First-principles data

Compound	Space group	Case	Method	Remark	Result
fluorinated monoclinic HfO2(-111), with 18.3 F per nm²	-	surface F atom (bonded to Hf; 0.5 Å below the adsorbate-free surface's top heavy atom) beside intact adsorbed BuSH, coverage 0.76 per nm²	r2SCAN+rVV10	the surface is metastable, as it has a lower form; a bond of the surface opens	F-Hf bond distance 1.91 Å
Mo	Im-3m	Cu-P pair (Cu on Mo's site and P on Mo's site), 3.29 Å pair in a 108-site cell, parent sites 3.15 Å apart, 4 host atoms common to both first shells	DFT (r2SCAN)	this method missed its lab check on indium's pairs in Cu and Ag	E_bind (> 0 attractive, < 0 repulsive) 0.140 eV